Q: What does DFT-r2SCAN give for tetragonal Ca2PdPt4Ge3 in P-4m2, no. 115?
A: The Bader volume averaged over Ca sites is 13.1 Å3, the Bader volume averaged over Pd sites is 18.3 Å3, the Bader volume averaged over Pt sites is 23.0 Å3 and the Bader volume averaged over Ge sites is 16.1 Å3.

Q: What does DFT-r2SCAN give for monoclinic KAcW2O8 in C2/m, no. 12?
A: The Bader volume averaged over K sites is 20.1 Å3, the Bader volume averaged over Ac sites is 21.0 Å3, the Bader volume averaged over W sites is 9.1 Å3 and the Bader volume averaged over O sites is 15.2 Å3.

Task: estimate the DFT-r2SCAN result for rhombohedral Hf2Ta5Fe6 in R-3m, no. 166.
Answer: Bader volume averaged over Hf sites 14.3 Å3, Bader volume averaged over Ta sites 16.9 Å3 and Bader volume averaged over Fe sites 14.2 Å3

Task: estimate the r²SCAN+rVV10 result for triclinic La6IrBr10 in P-1, no. 2.
Answer: Bader volume averaged over La sites 23.8 Å3, Bader volume averaged over Ir sites 38.3 Å3 and Bader volume averaged over Br sites 40.9 Å3

Task: estimate the DFT-r2SCAN result for Ti5Nb5As6 in Amm2.
Answer: Bader volume averaged over Ti sites 10.6 Å3, Bader volume averaged over Nb sites 16.5 Å3 and Bader volume averaged over As sites 20.3 Å3

Task: estimate the DFT-r2SCAN result for tetragonal Zr4CuGa in P4/mcc, no. 124.
Answer: Bader volume averaged over Zr sites 19.4 Å3, Bader volume averaged over Cu sites 19.6 Å3 and Bader volume averaged over Ga sites 21.6 Å3

Task: estimate the r²SCAN+U+rVV10 result for monoclinic MgMnCl6 in C2, no. 5.
Answer: Bader volume averaged over Mg sites 5.3 Å3, Bader volume averaged over Mn sites 8.3 Å3 and Bader volume averaged over Cl sites 28.4 Å3

Q: What does DFT-r2SCAN give for tetragonal CaRh2Sn2 in I4/mmm, no. 139?
A: The Bader volume averaged over Ca sites is 15.0 Å3, the Bader volume averaged over Rh sites is 22.3 Å3 and the Bader volume averaged over Sn sites is 24.4 Å3.

Task: estimate the DFT-r2SCAN result for orthorhombic SrCa3Ru2O8 in Iba2, no. 45.
Answer: Bader volume averaged over Sr sites 15.7 Å3, Bader volume averaged over Ca sites 12.1 Å3, Bader volume averaged over Ru sites 10.3 Å3 and Bader volume averaged over O sites 13.3 Å3

Q: What does DFT-r2SCAN give for orthorhombic Y3RhZn2 in Cmmm, no. 65?
A: The Bader volume averaged over Y sites is 16.4 Å3, the Bader volume averaged over Rh sites is 29.2 Å3 and the Bader volume averaged over Zn sites is 25.6 Å3.

Q: What does DFT-r2SCAN give for NaLiRhCl6 in P-31c?
A: The Bader volume averaged over Na sites is 9.3 Å3, the Bader volume averaged over Li sites is 3.5 Å3, the Bader volume averaged over Rh sites is 12.7 Å3 and the Bader volume averaged over Cl sites is 29.4 Å3.

Task: estimate the DFT-r2SCAN result for VRhGa in P63/mmc.
Answer: Bader volume averaged over V sites 10.6 Å3, Bader volume averaged over Rh sites 18.1 Å3 and Bader volume averaged over Ga sites 12.7 Å3

Task: estimate the r²SCAN+U result for triclinic CaZnMn3Si5O15 in P-1, no. 2.
Answer: Bader volume averaged over Ca sites 11.7 Å3, Bader volume averaged over Zn sites 9.9 Å3, Bader volume averaged over Mn sites 10.3 Å3, Bader volume averaged over Si sites 2.8 Å3 and Bader volume averaged over O sites 15.0 Å3

Q: What does DFT-r2SCAN give for cubic MgTiIrCu in F-43m, no. 216?
A: The Bader volume averaged over Mg sites is 5.0 Å3, the Bader volume averaged over Ti sites is 9.8 Å3, the Bader volume averaged over Ir sites is 27.3 Å3 and the Bader volume averaged over Cu sites is 16.1 Å3.

Q: What does DFT-r2SCAN give for AgBiSn2S4 in P2/m?
A: The Bader volume averaged over Ag sites is 19.4 Å3, the Bader volume averaged over Bi sites is 22.5 Å3, the Bader volume averaged over Sn sites is 21.6 Å3 and the Bader volume averaged over S sites is 25.4 Å3.

Task: estimate the DFT-r2SCAN result for BaIrPdGa2 in P4/nmm.
Answer: Bader volume averaged over Ba sites 23.8 Å3, Bader volume averaged over Ir sites 26.7 Å3, Bader volume averaged over Pd sites 21.4 Å3 and Bader volume averaged over Ga sites 15.5 Å3

Task: estimate the DFT-r2SCAN result for orthorhombic VRuIr in Cmcm, no. 63.
Answer: Bader volume averaged over V sites 9.1 Å3, Bader volume averaged over Ru sites 14.6 Å3 and Bader volume averaged over Ir sites 17.1 Å3

Task: estimate the DFT-r2SCAN result for hexagonal Hf6IrSb2 in P-62m, no. 189.
Answer: Bader volume averaged over Hf sites 17.2 Å3, Bader volume averaged over Ir sites 27.4 Å3 and Bader volume averaged over Sb sites 29.6 Å3

Q: What does DFT-r2SCAN give for tetragonal HfZrSb in P4/nmm, no. 129?
A: The Bader volume averaged over Hf sites is 18.1 Å3, the Bader volume averaged over Zr sites is 17.9 Å3 and the Bader volume averaged over Sb sites is 30.9 Å3.

Q: What does r²SCAN+rVV10 give for cubic Ca6LaTe8 in Fm-3m, no. 225?
A: The Bader volume averaged over Ca sites is 14.8 Å3, the Bader volume averaged over La sites is 23.2 Å3 and the Bader volume averaged over Te sites is 49.6 Å3.

Task: estimate the DFT-r2SCAN result for rhombohedral AgPd4O8 in R-3m, no. 166.
Answer: Bader volume averaged over Ag sites 20.1 Å3, Bader volume averaged over Pd sites 11.9 Å3 and Bader volume averaged over O sites 13.0 Å3

Task: estimate the DFT-r2SCAN result for tetragonal Ca2NiCu4Ga3 in P-4m2, no. 115.
Answer: Bader volume averaged over Ca sites 13.5 Å3, Bader volume averaged over Ni sites 16.3 Å3, Bader volume averaged over Cu sites 17.1 Å3 and Bader volume averaged over Ga sites 18.7 Å3

Q: What does r²SCAN+rVV10 give for monoclinic Rb6Au3BrCl2 in C2/m, no. 12?
A: The Bader volume averaged over Rb sites is 29.1 Å3, the Bader volume averaged over Au sites is 51.4 Å3, the Bader volume averaged over Br sites is 47.2 Å3 and the Bader volume averaged over Cl sites is 40.9 Å3.

Q: What does r²SCAN+U give for MgFe2O2(BO3) in Pbam?
A: The Bader volume averaged over Mg sites is 4.6 Å3, the Bader volume averaged over Fe sites is 8.4 Å3, the Bader volume averaged over B sites is 1.6 Å3 and the Bader volume averaged over O sites is 13.0 Å3.

Q: What does DFT-r2SCAN give for Sr4MgAg in P21/m?
A: The Bader volume averaged over Sr sites is 29.6 Å3, the Bader volume averaged over Mg sites is 72.6 Å3 and the Bader volume averaged over Ag sites is 56.8 Å3.

Task: estimate the DFT-r2SCAN result for rhombohedral Bi2ZnZrO6 in R3, no. 146.
Answer: Bader volume averaged over Bi sites 18.8 Å3, Bader volume averaged over Zn sites 9.5 Å3, Bader volume averaged over Zr sites 10.3 Å3 and Bader volume averaged over O sites 13.5 Å3

Task: estimate the DFT-r2SCAN result for monoclinic Pd5Zn2 in C2/c, no. 15.
Answer: Bader volume averaged over Pd sites 15.8 Å3 and Bader volume averaged over Zn sites 11.1 Å3

Q: What does DFT-r2SCAN give for Ni15InAl4 in P4/mmm?
A: The Bader volume averaged over Ni sites is 12.8 Å3, the Bader volume averaged over In sites is 13.8 Å3 and the Bader volume averaged over Al sites is 5.1 Å3.

Q: What does r²SCAN+U give for triclinic KPuSn2F8 in P-1, no. 2?
A: The Bader volume averaged over K sites is 19.8 Å3, the Bader volume averaged over Pu sites is 18.2 Å3, the Bader volume averaged over Sn sites is 23.1 Å3 and the Bader volume averaged over F sites is 16.0 Å3.

Q: What does DFT-r2SCAN give for orthorhombic Ca2BiNbO6 in Cmc21, no. 36?
A: The Bader volume averaged over Ca sites is 12.2 Å3, the Bader volume averaged over Bi sites is 20.4 Å3, the Bader volume averaged over Nb sites is 11.8 Å3 and the Bader volume averaged over O sites is 16.2 Å3.

Task: estimate the r²SCAN+U result for orthorhombic KMoF6 in Immm, no. 71.
Answer: Bader volume averaged over K sites 20.4 Å3, Bader volume averaged over Mo sites 8.9 Å3 and Bader volume averaged over F sites 16.9 Å3

Q: What does DFT-r2SCAN give for triclinic TlRu(HF2)F4 in P1, no. 1?
A: The Bader volume averaged over Tl sites is 30.8 Å3, the Bader volume averaged over Ru sites is 10.6 Å3, the Bader volume averaged over H sites is 0.8 Å3 and the Bader volume averaged over F sites is 15.0 Å3.